DFT results

amorphous In-Ga-Zn-O (In:Ga:Zn = 1:2:1), Ga atom (bonded to 4 O; 3.52 Å from the defect) at an O vacancy holding one H (charge +1; as H on metal; the missing O was bonded to 1 In, 1 Ga and 1 Zn; nearest metals Ga at 1.7 Å, Zn at 1.9 Å, In at 2.9 Å, Zn at 3.5 Å and Ga at 3.5 Å) by HSE06 on r2SCAN geometries (remark: such values missed their lab check; a learned potential made the glass; includes a lasting rearrangement of the glass) → quadrupole coupling C_Q of ⁷¹Ga 8.1 MHz
amorphous SiO2 functionalized with Si-CH3 at 4.1 groups per nm², etch step (*O)3Si(CH3) + HF(g) → (*O)2SiF(CH3) + *OH (HF breaking the Si-O back bond), Si center with bond distances of 1.61, 1.64 and 1.66 Å to O and 1.84 Å to C before reaction, 1.66 Å bond cleaved, 1.45 nm² simulation cell by r2SCAN+rVV10 (remark: one patch of a glass that a learned potential made; one site of one small amorphous model) → calculated gap of the thin slab with its surface states (before the step) 6.14 eV, calculated gap of the thin slab with its surface states (at the transition state) 6.04 eV
gaseous RuF(NH2)⁺, quartet, cation of: amidofluororuthenium by r2SCAN-D4//ωB97X-D3(BJ) (remark: the doublet is spin-contaminated, so the true gap may differ much) → electronic energy of the doublet relative to the quartet 0.42 eV
gaseous Sn(nBu)Cl2⁻, singlet, anion of: butyldichlorotin by ωB97X-D3(BJ) → Sn-C distance (center to ligand) 2.199 Å, Sn-Cl distance (center to ligand) 2.485 Å, smallest C-Sn-Cl angle 91 degrees, largest C-Sn-Cl angle 92 degrees, Cl-Sn-Cl angle 98 degrees
Cl-passivated Si(100)-2×1 with each dimer atom bonded to one Cl, reaction BuSH → SBu* + H* (by S-H scission, opening one of the surface's Si-Si bonds; BuSH = butanethiol), 1.18 nm² surface unit cell by r2SCAN+rVV10 (remark: this method missed its lab check on barriers) → activation barrier (from the adsorbed state) 1.52 eV, transition-state energy (relative to the separated reactants) 1.16 eV
hydroxylated α-Al2O3(0001) (15.3 bridging OH/nm²), O atom (bonded to C and Hf; accepting an H bond from O; one of 3 alike) of intact adsorbed Hf(OMe)4, surface coverage 0.73 nm⁻² by PBEsol ΔSCF on r2SCAN+rVV10 geometries (remark: not checked against measurements) → core-level O 1s binding-energy shift (relative to O bonded to C and Hf in gaseous Hf(OMe)4) -1.78 eV
perovskite BaTiO3 with 1 Ca for Ti and 1 O vacancy in 8 formula units, lowest arrangement found, stress-free, space group Pm, pseudocubic axes a ≤ b ≤ c, single domain at 0 K and fixed strain by LDA (remark: the same calculation in r2SCAN+rVV10 missed its lab check; a lower form of the perovskite cell exists; functionals give different space groups; the cell is polar, so this may be a frozen ferroelectric's response) → permittivity between fields of ±1 MV/cm (along a) 122, polarization induced by 1 MV/cm (along a) 10.75 μC/cm², energy density stored at 1 MV/cm (along a) 3.94 J/cm³
CoSi2 (cobalt disilicide) [Fm-3m], fluorite-type structure, under a constant hydrostatic pressure of 4 GPa, in shear on (001) along [110], other stresses relaxed, stress and strain counted from the hydrostatic state by RPBE (remark: past the first instability in r2SCAN) → true shear stress (at 42% shear strain) 22.4 GPa
La–Ga co-doped polar o-phase Hf0.5Zr0.5O2 (Pca2_1) with La on 3.12% and Ga on 3.12% of cation sites, compensated by vacancies on 1.56% of O sites, zero pressure, single Hf15Zr15LaGaO63 SQS realization, uniform (no nucleation or domain walls) switching via Pbcm with through-plane O displacement past the cations by LDA (remark: the same calculation in r2SCAN+rVV10 missed its lab check; real films switch at far lower fields) → intrinsic coercive field from the path's steepest slope (forward) 16.4 MV/cm, intrinsic coercive field from the path's steepest slope (backward) 16.4 MV/cm
product complex of the gas-phase reaction Hf(CH3O)(MeCp)2(CH3) + Si(NH2)4 → Hf(MeCp)2(CH3)(NH2) + Si(NH2)3(OCH3), singlet; second reactant: a molecular model of an amino group; surface modeled: silicon nitride by PBE0-D3(BJ)//ωB97X-D3(BJ) (remark: not checked against measurements) → enthalpy at 298 K relative to the separated reactants -19.8 kJ/mol
amorphous indium gallium oxide with an atomic In:Ga ratio of 1:1, O atom (of a hydroxyl; neighbours Ga at 1.93 Å (which has 5 O), In at 2.12 Å (5 O); H at 0.993 Å; 0.99 Å from the defect) at interstitial H (charge +1; as a hydroxyl; nearest metals Ga at 2.4 Å, In at 2.6 Å, In at 2.6 Å, In at 2.9 Å and In at 3.2 Å) by LAK ΔSCF on r2SCAN geometries (remark: a learned potential made the glass; without the cell's charged background, about 0.2 eV higher per unit of positive charge) → core-level O 1s binding-energy shift (relative to its element's mean in the defect-free film) 1.83 eV
W native oxide, modeled as a-WO3 with 4.1 OH/nm², reaction O-H* + HfCp2Cl2 → O-Hf(C5H5)2Cl* + HCl (HfCp2Cl2 = dichlorobis(cyclopentadienyl)hafnium), supercell area 1.46 nm², p_gas = 10 Pa by transition-state theory on ωB97M-V//r2SCAN+rVV10 (remark: not checked against measurements; a structure isn't fully relaxed; one patch of a glass that a learned potential made) → Arrhenius activation energy of desorption of the gaseous product (250 °C) 0.37 eV, log10 of the rate constant of desorption of the gaseous product in s⁻¹ (250 °C) 11.7
otherwise clean Si(001)-2×1, with its top layer of Ge, reaction AsH2* → AsH* + H* (decomposition of an adsorbed fragment; the group's H moves to a surface Ge atom that is three or more bonds from its site, and its As atom bonds to a surface Ge atom that is two bonds from its site) at the two atoms of one dimer (Ge-AsH2 and Ge-H), 2.36 nm² cell by HSE06-D3(BJ)//r2SCAN+rVV10 (remark: not checked against measurements) → reaction energy (to the product, at the best site found) -0.31 eV
reaction 3/2 [NiCl2]2(g) + SiCl4(g) + 5 H2(g) → Ni3Si(s) + 10 HCl(g) by RPBE//rev-vdW-DF2 (remark: this method missed its lab check, putting depositions too far uphill) → electronic reaction energy -0.85 eV, reaction free energy with each gas at 1 bar (200 °C) -2.19 eV, reaction free energy with each gas at 1 bar (300 °C) -2.47 eV, reaction free energy with each gas at 1 bar (400 °C) -2.75 eV
ZnEt2 adsorbed on fluorinated monoclinic ZrO2(-111), with 18.0 F per nm², undissociated, 0.75 molecules/nm² by RPBE-D3//r2SCAN+rVV10 (remark: not checked against measurements; the surface is metastable, as it has a lower form; a bond of the surface opens) → adsorption energy (negative if bound) -0.52 eV
substrate-free Hf0.5Zr0.5O2 film 5 cation layers thick, cut parallel to the (101) plane of the tetragonal P42/nmc crystal, indices defined for lattice constants 3.6, 3.6, 5.2 Å, hafnium and zirconium occupying alternate planes, double-sided adsorption with 4 HF per side in a 45 Å² cell by r2SCAN+rVV10 (remark: not checked against measurements; it may have no barrier to the lower form; sensitive to the arrangement of H; only metastable) → effective coordination number in cation layer 1 (counted from the face with the higher vacuum level) 6.0, effective coordination number in cation layer 2 (counted from the face with the higher vacuum level) 6.6, effective coordination number in cation layer 3 (counted from the face with the higher vacuum level) 6.6, effective coordination number in cation layer 4 (counted from the face with the higher vacuum level) 6.6, effective coordination number in cation layer 5 (counted from the face with the higher vacuum level) 6.0
uncovered Mo(110) surface, reaction WF4* → WF3* + F* (further dissociation; following WF6 → WF5* + F* and then WF5* → WF4* + F*; the grafted W is bonded to four Mo of the surface), surface cell area 1.12 nm² by r2SCAN+rVV10 → Bader charge of the reacting Mo atom at the transition state 0.30 e, Bader charge of the reacting W atom at the transition state 1.43 e, Bader charge of the reacting F atom at the transition state -0.73 e
monoclinic HfO2 [P21/c], interstitial Co, charge +1, spin 1, about Ci symmetry, nucleus: Hf with 7 O at 2.03 to 2.27 Å, 4.7 Å from the atom with the most spin, mean of 2 alike by PBEsol on HSE06 geometries (remark: hardly checked against measurements for such a metal; the isotropic part lacks core polarization) → isotropic ¹⁷⁷Hf hyperfine coupling a 1.66 MHz, axial ¹⁷⁷Hf hyperfine coupling b (A∥ = a + 2b) 0.26 MHz
4H-silicon carbide [P63mc], boron-on-carbon substitution next to a boron-on-carbon substitution (B_C–B_C), 4H polytype, charge -1, spin 1/2, on the quasi-cubic site of C and the quasi-cubic site of C, about Cs symmetry, nucleus: Si with 4 C at 1.88 to 1.89 Å, 4.78 Å from the atom with the most spin, mean of 2 alike by DD-PBE0 on HSE06 geometries → net spin on the atom (in its Voronoi cell) 0.008 electrons
gas-phase ion-pair formation e⁻ + CrO2HEt → Cr(O)HEt⁺ (rearranged) + O⁻ + e⁻ by B2GP-PLYP-D3(BJ)//ωB97X-D3(BJ) (remark: not checked against measurements; the double hybrid and the other functionals disagree; spin-contaminated) → thermochemical threshold energy at 0 K 12.24 eV
C [Fd-3m], B on C's site next to a vacancy of C, in the lowest form on its migration path by GGA-PBEsol (remark: the pair may not be bound; the same calculation in r2SCAN missed its lab check) → relaxation volume (charge -2, Fermi level at the valence band top) 0.7 Å³, relaxation volume (charge -2, Fermi level at the conduction band bottom) -0.9 Å³
antipolar orthorhombic (Pbca) HfO2 with Sc on 12.5% of the cation sites and Ta on 12.5% of the cation sites, stress-free, one quasi-random Hf24Sc4Ta4O64 cell by LDA (remark: not checked against measurements) → shortest edge of the pseudocubic cell 4.924 Å, middle edge of the pseudocubic cell 4.983 Å, longest edge of the pseudocubic cell 5.154 Å
substitutional Cd on the Sn site in freestanding 1T-SnSe2 monolayer by HSE (remark: not checked against measurements) → formation energy when neutral (from hcp Cd and α-Sn) 1.18 eV
the aqueous equilibrium [La(HO2)(H2O)7]²⁺ ⇌ [La(HO2)(OH)(H2O)6]⁺ + H⁺, ligand, in any protonation state: peroxide by r2SCAN-D4/SMD//B3LYP-D4 with 12 explicit outer waters (remark: the same calculation in ωB97M-V/SMD missed its lab check; the method's mean absolute error on like measurements is 2.6 log units) → pKa at 25 °C 6.9
Hf0.5Zr0.5O2 (polar orthorhombic Pca2₁) doped with Ca on 3.12% of the cation sublattice and charge-balanced by vacancies on 1.56% of O sites, (111) film, 0% biaxial strain, Zr16Hf15CaO63 SQS cell, homogeneous polarization switching via the tetragonal phase by r2SCAN+rVV10 → volume per cation site (at the transition state) 33.57 Å³, calculated band gap (at the transition state) 4.36 eV
a-InGaZnO4 cooled at a rate of 3 × 10¹² K/s, Zn atom (bonded to 4 O and 1 H; to 4 O without the defect; 1.94 Å from the defect) at interstitial H (charge -1; as H on metal; nearest metals In at 1.8 Å, Zn at 1.9 Å, Zn at 2.1 Å, Zn at 2.3 Å and In at 3.2 Å) by r²SCAN (remark: such values missed their lab check; a learned potential made the glass; usually not the lowest form at this charge; includes a lasting rearrangement of the glass) → quadrupole coupling C_Q of ⁶⁷Zn 10.9 MHz, field-gradient asymmetry η 0.42
gaseous Mo(NH2NH)F5 by ωB97X-D3(BJ) → dipole moment 6.46 D
AlMe2Cl adsorbed on TiN(111), with a full layer of NH in the places of the next N, undissociated, 1.08 molecules/nm² by r2SCAN+rVV10 (remark: an idealized termination; a bond of the surface opens) → shortest bond from adsorbate Al to surface N 1.93 Å, shortest hydrogen bond (N-H···Cl, from the surface's H to the acceptor) 2.21 Å, largest change in Al-Cl bond length on adsorption 0.143 Å, largest change in Al-C bond length on adsorption 0.053 Å
Si–C bond hydrolysis of the low-k SiCOH model cluster SiF3-CH3 in liquid water, extra explicit H2O: 4, medium: pure water, mechanism: associative by LC-ωPBE-D3(BJ)/SMD//B3LYP-D4 (remark: this method missed its lab check) → Gibbs energy of the product complex relative to the separated reactants (25 °C) -56.2 kJ/mol
rutile-type TiO2 with 2 substitutional Al on the Ti sublattice and 1 vacancy on the O sublattice per 12-formula-unit cell, disorder modeled by one unstressed quasirandom cell, P1 space group, ideal rutile frame with b ≥ a by LDA (remark: not checked against measurements; the cell is polar, so this may be a frozen ferroelectric's response; undoped rutile TiO2 comes out much too soft; includes local shifts around the defects) → ionic polarization from formal charges 4.5 μC/cm²
adsorbed MoF3 on β-phase Mo2N(001) with a mixed Mo–N termination by rev-vdW-DF2 → zero-point energy change on adsorption 0.06 eV, net Bader charge on the adsorbate -0.77 e, work function change on adsorption (one adsorbate per 1.08 nm²) 0.97 eV, highest harmonic wavenumber of the adsorbate 610 cm-1
isolated neutral Mg–Ge atom pair, lowest-energy electronic state found by scalar-relativistic r2SCAN → energy of the next electron configuration found above the lowest (1.3 Å apart) 0.46 eV, energy of the next electron configuration found above the lowest (1.4 Å apart) 0.19 eV, energy of the next electron configuration found above the lowest (1.5 Å apart) 0.10 eV, energy of the next electron configuration found above the lowest (1.6 Å apart) 0.40 eV, energy of the next electron configuration found above the lowest (1.8 Å apart) 0.97 eV